First-principles data

r2SCAN meta-GGA gives K6Mg3As4S12 [I-43d] (temperature: 300) a lattice thermal conductivity along c at 300 K by the Boltzmann equation in r2SCAN of 0.37 W/(m K).